Computed values

According to r2SCAN, RbTlUO$_4$ in I4mm, no. 107 has a volume of 19.2 Å³/atom.